Computed values

compound & space group & case & theory & remark & result \\
\hline
Sr$_3$Ga$_2$Ge$_4$O$_{14}$ & P321 & (02$\bar{2}$1) facet & DFT (r2SCAN) & - & surface energy 1.23 J/m2 \\
hafnium vanadium silicide (Hf$_7$V$_9$Si$_8$) & P4mm & - & DFT (r2SCAN) & - & shear modulus 64 GPa; Young's modulus 172 GPa \\
monoclinic FeAsO$_4$ & - & - & r²SCAN+rVV10 & - & bulk modulus 83 GPa \\
rubidium potassium rhenium oxide (Rb$_2$K$_3$Re$_5$O$_{20}$) & I$\bar{4}$ & - & DFT (r2SCAN) & - & net moment 0.00 μB/atom \\
MnAuF9 & P-3 & - & r²SCAN+rVV10 & - & density 5.20 g/cm³; cohesive energy 3.10 eV/atom \\
CsCl-type SnTe & - & (221) facet & r²SCAN+rVV10 & perhaps lowered by a distortion & surface energy 0.17 J/m2 \\
thallium lutetium tungsten oxide (TlLuW$_2$O$_8$) & C2/c & - & DD-r²SCANH with spin-orbit coupling & - & calculated band gap 4.56 eV \\
NbSb & P63/mmc & - & DFT (r2SCAN) & - & net moment 0.00 μB/atom \\